r2SCAN meta-GGA predicts that the Pd-Cu compound Pd6Cu7 (I4/mmm) has a bulk modulus B_0 of 173 GPa. r2SCAN+U predicts that ZrVO4 (zirconium vanadium oxide) (P2/c) has a ΔH_f of -3.15 eV/atom. r2SCAN+rVV10 predicts that Y6MoO12 (yttrium molybdenum oxide) (R-3) has a ΔH_f of -3.62 eV/atom. DD-r2SCANH with spin-orbit coupling predicts that Zn2SiSe4 (I-42m) has a computed energy band gap of 3.56 eV. r2SCAN meta-GGA predicts that MgHgTe2 (magnesium mercury telluride) (R3m) has a bulk modulus B_0 of 39 GPa. r2SCAN+rVV10 predicts that Tl2ThTe3 (thallium thorium telluride) (C2/m) has a κ_lat along the a axis at 300 K from the phonon Boltzmann equation in r2SCAN of 0.86 W/mK, a κ_ph(300 K) parallel to b from the Peierls–Boltzmann equation at the r²SCAN level of 0.73 W/mK, a lattice thermal conductivity along [001] at 300 K obtained by solving the BTE with r2SCAN force constants of 0.70 W/mK, a phonon mean free path at 50% cumulative lattice thermal conductivity at 300 K (BTE, r2SCAN) of 21.1 nm, a directionally averaged lattice thermal conductivity κ_l at 300 K for a monoisotopic composition (Peierls–Boltzmann equation, r2SCAN) of 0.75 W/mK and a r2SCAN BTE 4ph share of heat-carrying phonon scattering at T = 300 K of 16.1 %. r2SCAN+rVV10 predicts that Ag2HgS3SiTe (Cm) has a magnetic moment per atom of 0.00 Bohr magnetons per atom. r2SCAN meta-GGA gives In3GeO6 (Cmc21) a ΔH_f of -1.67 eV/atom. r2SCAN meta-GGA gives CGa3N3Si (11-20) (P3m1) a valence band maximum below the vacuum level of 5.40 eV. Boltzmann equation in the hybrid HSE06, with Mg's mass set to 112.4 predicts that MgMnTe2 (P-4m2) (temperature: 300, mass of: Mg, mass: 112.4) (remark: without scattering by spins) has a lattice thermal conductivity along the b axis at 300 K from the Boltzmann transport equation in HSE06 with the atomic mass of one element changed of 7.65 W/mK and a c-axis κ_L at 300 K (HSE06, phonon BTE, one element's mass modified) of 8.12 W/mK. r2SCAN meta-GGA gives hexagonal perovskite Ba3MgO9Ru2 a computed energy band gap of 1.37 eV. r2SCAN meta-GGA predicts that Rb2AlF5 (P4/mmm) has a volume per atom of 18.0 Å^3/atom. HSE06 hybrid DFT predicts that RuAs12O20 (I23) has a computed direct gap E_g^dir of 2.52 eV. r2SCAN meta-GGA predicts that the (110) surface of Ti2AlGe3 (Amm2) has an E_vac − E_F of 4.26 eV. r2SCAN meta-GGA predicts that high-temperature BLaO3 has a κ_lat along the a axis at 300 K from the phonon Boltzmann equation in r2SCAN of 3.01 W/mK, a κ_ph(300 K) parallel to b from the Peierls–Boltzmann equation at the r²SCAN level of 2.53 W/mK, a lattice thermal conductivity along [001] at 300 K obtained by solving the BTE with r2SCAN force constants of 1.75 W/mK, a phonon mean free path at 50% cumulative lattice thermal conductivity at 300 K (BTE, r2SCAN) of 10.0 nm, a directionally averaged lattice thermal conductivity κ_l at 300 K for a monoisotopic composition (Peierls–Boltzmann equation, r2SCAN) of 2.52 W/mK and a r2SCAN BTE 4ph share of heat-carrying phonon scattering at T = 300 K of 18.0 %. r2SCAN meta-GGA predicts that Ca5CdO6 (C2/m) has a mass density of 4.15 g/cc, a signed distance to the hull of all other phases (positive above) of 0 meV per atom and a cohesion energy of 5.28 eV/atom. r2SCAN meta-GGA predicts that Hf3Sb (I-4) has a bulk modulus B_0 of 122 GPa. r2SCAN+rVV10 gives Ca5Au2 (C2/c) a magnetic moment per atom of 0.00 Bohr magnetons per atom. HSE06 with spin-orbit coupling predicts that Sn5Te6 (R-3m) has an E_g (HSE06+SOC) of 0.00 eV and a HSE06 topological band gap of 0.00 eV. r2SCAN+rVV10 predicts that O7Si2Ti2 (110) (C2/m) has a valence band maximum below the vacuum level of 4.46 eV. r2SCAN, for the best-conducting or the mean polarisation gives Ti5NbC3 (titanium niobium carbide) (C2/m) (wavelength: 633, thickness: 10) (remark: above a zero of ε1 at 0.42 eV that is too damped to count) an energy of the first plasmon for the polarisation of highest conductivity or averaged over polarisations of 18.04 eV. r2SCAN meta-GGA predicts that the (110) surface of LiTiIrAl (F-43m) has a surface energy σ of 1.90 J/m². r2SCAN+rVV10 gives GeS4Zn2 (I-42m) a κ_L along the highest-κ direction at 300 K (r2SCAN, BTE) of 16.76 W/mK. r2SCAN+rVV10 predicts that GeO2Y2 (I4/mmm) has a bulk modulus B_0 of 74 GPa. r2SCAN+rVV10 predicts that InSTe (P2_1/c) has a bulk modulus B_0 of 37 GPa. HSE06 hybrid DFT predicts that half-Heusler ScNiSb (F-43m) has a computed direct gap E_g^dir of 1.55 eV. r2SCAN meta-GGA predicts that FeCo3B4 (iron cobalt boride) (Pm) (remark: the magnetic order is undecided) has a maximum local magnetic moment of 1.67 μ_B, a net magnetization of 0.20 T, a magnitude of the spin polarization at the Fermi level of 52 % and a min(E_non-FM) − E_FM of 1 meV per magnetic atom. r2SCAN meta-GGA predicts that the (01-2) surface of Lu4Hf3O12 (P-1) has a surface energy σ of 1.10 J/m². phonons alone in r2SCAN, at 300 K gives rock-salt ZrN (Fm-3m) (spin-orbit: if heavy) a phonon-limited electrical resistivity at 300 K of 14.45 μΩ cm and an electron λ_mfp (300 K, r2SCAN, any SOC correction applied) of 4.8 nm. In experiments on ZrN (Fm-3m), the resistivity is 21 μΩ cm (fcc). r2SCAN meta-GGA predicts that CaPtGe2 (calcium platinum germanide) (Immm) has a Δω = ω(compressed) − ω_0 of the highest Raman-active mode at 1% linear compression of 18.21 cm⁻¹. Boltzmann equation in the hybrid HSE06, with Ge's mass set to 47.9 gives GeO6Sn2 (P4_2/mnm) (temperature: 300, mass of: Ge, mass: 47.9) an average κ_L at 300 K (HSE06 BTE, one element's mass modified) of 28.60 W/mK, a largest principal value of the HSE06 BTE lattice thermal conductivity tensor at 300 K after mass substitution on one element of 31.74 W/mK, a HSE06 Boltzmann-transport lattice thermal conductivity κ_l along the poorest-conducting direction at 300 K after mass substitution on one element of 27.03 W/mK, a ratio of maximum to minimum directional lattice thermal conductivity at 300 K from the Boltzmann transport equation with HSE06 and a modified atomic mass for one element of 1.17, a HSE06-BTE mean phonon thermal conductivity κ_ph at 300 K with no isotope disorder and the mass of one element substituted of 29.83 W/mK and a mean relative phonon linewidth at 300 K (BTE, HSE06, one element's mass changed) of 0.84 %. r2SCAN+U with the gap of HSE06, with independent particles predicts that Cu5Li2O14Si4 (P-1) has a 248 nm k value of the film of 0.30 and a film n at 248 nm of 1.95.